Calculated properties

GaN (gallium nitride), complex of In at the Ga position and a Ga monovacancy (InGa–VGa), charge 0, spin 3/2, about Cs symmetry, nucleus: Ga with 4 N at 1.93 to 1.94 Å, 3.91 Å from the atom with the most spin, mean of 2 alike by hybrid DFT (HSE06) (remark: the isotropic part lacks core polarization) => principal ⁶⁹Ga hyperfine value (smallest in size) -29.2 MHz, principal ⁶⁹Ga hyperfine value (middle in size) -32.7 MHz, principal ⁶⁹Ga hyperfine value (largest in size) -33.3 MHz